We ran GGA-PBEsol on a neutral S-on-Ge antisite (site 3 of 5) in Ge8S3Te5 (space group Cm) (32-atom cell) and found that its computed gap between filled and empty levels is 0.142 eV.
We ran HSE06 on neutral antisite Au on the As sublattice (Au_{As}) in Cs3K2AuAs2 (space group R-3m) (32 atoms per supercell) (remark: doubtful) and found that its computed gap between filled and empty levels is 0.545 eV.
When a neutral vacant Ir site (Va_{Ir}) in B2 ScIr (space group Pm-3m) (32 atoms per supercell) is calculated with LDA, the computed gap between filled and empty levels is 0.000 eV.
When Bi at the Ca position (Bi_{Ca}) in CaV2O5 (space group P2_1/m) (site fraction 1/4) is calculated with CAM-B3LYP, the computed gap between filled and empty levels is 2.384 eV, the net spin moment of the cell is 1 μB and the largest spin moment on one atom is 1.139 μB.
When Ge substituting for In in InAlBi2 (space group I-42d) (1 in 8) is calculated with HSE06, the computed gap between filled and empty levels is 0.000 eV.
We ran r²SCAN on P at the O position (P_{O}) (site 5 of 5) in Zn2In2O5 (space group R3m) (site fraction 1/20) and found that its computed gap between filled and empty levels is 0.000 eV.
When a neutral Li interstitial in Y6UO12 (space group R-3) (38-atom cell) is calculated with LDA+U, the computed gap between filled and empty levels is 0.000 eV.
When Si substituting for As (next to 3 Au and 6 Ca) in CaAuAs (space group P31m) (1 in 9) is calculated with HSE06, the computed gap between filled and empty levels is 0.000 eV.
When In at the Zn position (In_{Zn}) in stannite-type copper zinc germanium selenide (site fraction 1/4) is calculated with r²SCAN, the computed gap between filled and empty levels is 0.000 eV.
When a neutral vacant Zr site (Va_{Zr}) (site 2 of 2) in ordered Hf0.6Zr0.4S0.2Se1.8 (space group P3m1) (45 atoms per supercell) is calculated with HSE06+D3(BJ) (remark: doubtful: the moment doesn't fit the electron count, so bands are partly filled on this k-mesh), the computed gap between filled and empty levels is 0.000 eV, the net spin moment of the cell is 2.999 μB and the largest spin moment on one atom is 0.336 μB.
When Cr at the In position (Cr_{In}) in IGZO (space group R3m) (site fraction 1/4) is calculated with optPBE-vdW, the computed gap between filled and empty levels is 0.483 eV.
When a neutral vacant N site (Va_{N}) in BaLaNO (space group Pmc2_1) (32 atoms per supercell) is calculated with r²SCAN0, the computed gap between filled and empty levels is 1.082 eV, the net spin moment of the cell is 1 μB and the largest spin moment on one atom is 0.024 μB.
When a neutral Cu vacancy (site 1 of 2) in RbCuCl3 (space group C2/c) (40-atom cell) is calculated with LDA (remark: doubtful: the moment doesn't fit the electron count, so bands are partly filled on this k-mesh), the computed gap between filled and empty levels is 0.000 eV.
We ran HSE06 on In substituting for Si (next to 1 Ge and 3 Si) in Si2GeSn (space group P2/m) (1 in 16) (remark: doubtful: the cell isn't fully relaxed) and found that its computed gap between filled and empty levels is 0.000 eV.
We ran r²SCAN+D3(BJ)-ATM on In substituting for Se (site 2 of 3) in HfSe3 (space group P21/m) (1 in 24) and found that its computed gap between filled and empty levels is 0.000 eV.
We ran HISS on a neutral V vacancy (site 1 of 3) in TiV3O8 (space group Pm) (24-atom cell) and found that its computed gap between filled and empty levels is 2.346 eV, its net spin moment of the cell is 1 μB and its largest spin moment on one atom is 0.539 μB.
When a neutral Hg-on-Zn antisite (next to 3 S and 1 Te) in HgZn3STe3 (space group P3m1) (32-atom cell) is calculated with r²SCAN, the computed gap between filled and empty levels is 0.000 eV.
We ran GGA-PBEsol on In substituting for Sn (next to 2 Si and 2 Sn) in Sn4Ge3Si9 (space group Pm) (1 in 8) and found that its computed gap between filled and empty levels is 0.000 eV.
We ran r²SCAN on Ge at the As position (Ge_{As}) (next to 4 Al) in ordered Ga0.25Al0.75As0.5Sb0.5 (space group R3m) (site fraction 1/8) and found that its computed gap between filled and empty levels is 0.000 eV.
When a neutral vacant O site (Va_{O}) in scheelite-type yttrium orthovanadate (24 atoms per supercell) is calculated with DD-r²SCANH, the computed gap between filled and empty levels is 2.768 eV, the net spin moment of the cell is 2 μB and the largest spin moment on one atom is 1.326 μB.
We ran r²SCAN on In4Al19GeAs4Sb20 (space group P3m1) (remark: doubtful: the moment doesn't fit the electron count, so bands are partly filled on this k-mesh) and found that its computed gap between filled and empty levels is 0.000 eV.
When Co substituting for Zn (site 4 of 7) in MgZn7O8 (space group R3m) (1 in 21) is calculated with HISS, the computed gap between filled and empty levels is 3.195 eV, the net spin moment of the cell is 3 μB and the largest spin moment on one atom is 2.609 μB.
We ran r²SCAN on Sn substituting for Cr in CrVMoO7 (space group P-1) (1 in 4) and found that its computed gap between filled and empty levels is 0.121 eV.
When a neutral vacant Sb site (Va_{Sb}) (site 3 of 6) in In2GaSb3 (space group P3m1) (36 atoms per supercell) is calculated with GGA-PBEsol, the computed gap between filled and empty levels is 0.000 eV.
We ran HSE06 on a neutral vacant Pd site (Va_{Pd}) (site 4 of 4) in HfZrTiPd4As4 (space group P1) (33 atoms per supercell) and found that its computed gap between filled and empty levels is 0.000 eV.
When Sn substituting for Ta in TaP (space group I41md) (1 in 18) is calculated with LDA, the computed gap between filled and empty levels is 0.000 eV.
We ran GGA-PBEsol on a neutral As vacancy (site 1 of 4) in InGaAs2 (space group R3) (32-atom cell) and found that its computed gap between filled and empty levels is 0.000 eV.
When Li5PbNb2O8 (space group P2) (close dopant pair) is calculated with HSE06, the computed gap between filled and empty levels is 0.000 eV and the largest spin moment on one atom is 0.000 μB.
We ran r²SCAN on Bi at the Cd position (Bi_{Cd}) in chalcopyrite cadmium silicon arsenide (25% Bi-doped) and found that its computed gap between filled and empty levels is 0.000 eV.
When the neutral F self-interstitial (F_{i}) in PbCl2-type calcium fluoride (48 atoms per supercell) is calculated with DD-r²SCANH, the computed gap between filled and empty levels is 7.788 eV, the net spin moment of the cell is 1 μB and the largest spin moment on one atom is 0.542 μB.
We ran optB88-vdW on neutral antisite S on the Pt sublattice (S_{Pt}) (site 2 of 2) in TiSnPt2S8 (space group P2/m) (24 atoms per supercell) and found that its computed gap between filled and empty levels is 0.000 eV.
We ran r²SCAN+rVV10 on Pb at the Cd position (Pb_{Cd}) in chalcopyrite cadmium germanium arsenide (site fraction 1/8) and found that its computed gap between filled and empty levels is 0.000 eV.